At the GAM level, HgCd3S4 in R3m shows a formation energy per atom of -0.41 eV atom⁻¹.

According to r2SCAN meta-GGA, tetragonal Sc2O in I4_1/amd, no. 141 has a formation energy per atom of -2.17 eV atom⁻¹.

At the r2SCAN meta-GGA level, tetragonal IrSr2 in I4/mcm, no. 140 shows a formation energy per atom of -0.12 eV atom⁻¹.

According to DFT-LDA, rhombohedral Pb7S5Se2 in R-3m, no. 166 (remark: doubtful: it includes the strain energy of another functional's geometry) has a formation energy per atom of -0.66 eV atom⁻¹.

At the BEEF-vdW level, tetragonal TlCuTe2 in P-4m2, no. 115 shows a formation energy per atom of -0.10 eV atom⁻¹. When TlCuTe2 (phase not stated) is measured, the formation enthalpy is -72.6 kJ/mol, or -0.188 eV/atom (298 K, EMF).

According to AM05, Fe3AlSiGe in P4/nmm (remark: doubtful: it includes the strain energy of another functional's geometry) has a formation energy per atom of -0.45 eV atom⁻¹.

According to r2SCAN meta-GGA, tetragonal Ni2NbTaTi2Ge10 in I4/mmm, no. 139 (remark: doubtful: it includes the strain energy of another functional's geometry) has a formation energy per atom of 0.00 eV atom⁻¹.

According to r2SCAN meta-GGA, monoclinic RuBa3O6 in C2/m, no. 12 has a formation energy per atom of -2.31 eV atom⁻¹.

According to GGA-PBEsol, rhombohedral Cu2NiBa in R-3m, no. 166 has a formation energy per atom of 0.01 eV atom⁻¹.

According to PET-OMat-S (machine-learned potential), tetragonal AgMgP in P4/nmm, no. 129 has a formation energy per atom of -0.28 eV atom⁻¹.

According to RPA@r2SCAN, TiZrN2 in P-6m2 has a formation energy per atom of -1.67 eV atom⁻¹.

According to GGA-PBEsol, tetragonal Cu3NiTi8 in P4/mmm, no. 123 has a formation energy per atom of -0.17 eV atom⁻¹.

According to r2SCAN meta-GGA, rhombohedral CuCoLa2O6 in R-3, no. 148 has a formation energy per atom of -2.44 eV atom⁻¹.

According to r2SCAN meta-GGA, monoclinic Cd3Sn2Se2Te3 in C2/m, no. 12 has a formation energy per atom of -0.42 eV atom⁻¹.

At the OFR2 level, tetragonal Ni4CoW3 in P4/mmm, no. 123 (remark: doubtful: it includes the strain energy of another functional's geometry) shows a formation energy per atom of 0.08 eV atom⁻¹.

According to r2SCAN meta-GGA, orthorhombic TaYN2O in Ima2, no. 46 has a formation energy per atom of -2.21 eV atom⁻¹.

According to rVV10, cubic PbSrGe2O6 in Fm-3m, no. 225 has a formation energy per atom of -1.93 eV atom⁻¹.

At the r2SCAN meta-GGA level, Sc2Pb3Ge in Pm shows a formation energy per atom of -0.33 eV atom⁻¹.

According to optPBE-vdW, tetragonal Ag2CaO4 in I4_1/a, no. 88 has a formation energy per atom of -1.20 eV atom⁻¹.

According to GGA-PBEsol, orthorhombic RhFe4La2B4 in Fmmm, no. 69 has a formation energy per atom of -0.43 eV atom⁻¹.

At the r2SCAN meta-GGA level, tetragonal Al6PtNi3Ru2 in P4/mmm, no. 123 shows a formation energy per atom of -0.77 eV atom⁻¹.

According to GGA-PBEsol, trigonal Sn6Cu3Pd2Co in P3m1, no. 156 has a formation energy per atom of -0.23 eV atom⁻¹.

According to PET-OMat-S (machine-learned potential), monoclinic SnCo4Zr8Sb3 in Cm, no. 8 has a formation energy per atom of -0.52 eV atom⁻¹.

At the PET-OMat-S (machine-learned potential) level, tetragonal ZnCo2Lu3 in P4/mmm, no. 123 shows a formation energy per atom of -0.30 eV atom⁻¹.

At the revTPSS level, tetragonal NiMnSc2 in P4/mmm, no. 123 (remark: doubtful: it includes the strain energy of another functional's geometry) shows a formation energy per atom of -0.14 eV atom⁻¹.

At the vdW-DF2 level, monoclinic MoTiSe2Te2 in C2/m, no. 12 shows a formation energy per atom of -0.50 eV atom⁻¹.

According to TPSS, monoclinic RhTeBr in C2/m, no. 12 (remark: doubtful: it includes the strain energy of another functional's geometry) has a formation energy per atom of -0.42 eV atom⁻¹.

According to rMS-RPBEl, trigonal WSi4C5 in P3m1, no. 156 has a formation energy per atom of -0.01 eV atom⁻¹.

At the LAK level, trigonal Ga2Ni2LaMg in P-3m1, no. 164 (remark: doubtful: it includes the strain energy of another functional's geometry) shows a formation energy per atom of -0.46 eV atom⁻¹.

At the GGA-PBEsol level, trigonal Al9Cu4Ir2 in P-3m1, no. 164 shows a formation energy per atom of -0.45 eV atom⁻¹.

At the HSE06 hybrid DFT level, tetragonal PtBaK2O4 in I-4m2, no. 119 (remark: doubtful: it includes the strain energy of another functional's geometry) shows a formation energy per atom of -1.40 eV atom⁻¹.

According to r2SCAN meta-GGA, MgAgAlSe3 in Cm (Cm order with 57% unlike pairs) has a formation energy per atom of -0.89 eV atom⁻¹.